r2SCAN run on Cd4ZnTe2Se3 (space group R3m, No. 160) finished: magnetization M = 0.00 Bohr magnetons per atom
r2SCAN run on CoAl7O12 (space group R-3), (3-2-12) surface, no spin finished: specific surface energy = 2.10 J m-2
r2SCAN+rVV10 run on AcSi2 (space group P42/mmc, No. 131) finished: magnetization M = 0.00 Bohr magnetons per atom
r2SCAN+rVV10 run on Ba3GeO (space group P42/nmc, No. 137) finished: theoretical density = 5.46 g cm⁻³, decomposition energy ΔE_d (compound minus competing phases) = 6 meV per atom, cohesive energy (E_coh) = 4.27 eV per atom
r2SCAN run on InReO4 (space group I41/a, No. 88) finished: ΔH_f = -1.58 eV per atom
r2SCAN run on K4BaO(CN2)2 (space group C2/m) finished: magnetization M = 0.00 Bohr magnetons per atom
HSE06 run on Ba9As2Se6 (space group Cmcm) finished: calculated band gap = 1.63 eV
r2SCAN run on K3PtO4 (space group P4/mmm) finished: average volume per atom = 17.6 Å3/atom
r2SCAN run on Pd2Bi (space group I4/mmm) finished: magnetization M = 0.00 Bohr magnetons per atom
r2SCAN run on SbO(PO4) (space group C2/c) finished: ΔH_f = -1.93 eV per atom
r2SCAN run on Ni2AlP (space group P21/c, No. 14) finished: G = 77 GPa, modulus of elasticity in tension = 199 GPa
r2SCAN+rVV10 run on Cs3Nb9Sb7 (space group P-6m2, No. 187) finished: theoretical density = 6.55 g cm⁻³, cohesive energy (E_coh) = 4.72 eV per atom, electronic density of states at the Fermi level N(E_F) = 0.642 per eV per atom
r2SCAN run on Cu3Se2 (space group Imma), (101) surface finished: electron work function = 5.19 eV
RPBE run on Y3NiTe2 (space group C2/m, No. 12) finished: nitrogen adsorption energy calculated with the RPBE functional = -1.75 eV
r2SCAN, harmonic run on Sr2NiO4 (space group I4/mmm, No. 139) finished: lowest Γ-point optical phonon frequency (r2SCAN, negative if imaginary) = 130 cm^-1, r2SCAN wavenumber of the highest optical mode at Γ excluding the non-analytical term = 501 cm^-1, lowest wavenumber of the cell-doubling phonons calculated with r2SCAN (negative if imaginary) = -86 cm^-1, most negative vibrational frequency with the r2SCAN meta-GGA (0 if all frequencies are real) = -86 cm^-1, maximum phonon frequency (r2SCAN) = 578 cm^-1
r2SCAN run on Nb11W2InSe2 (space group P4/mmm, No. 123) finished: ΔH_f = -0.20 eV per atom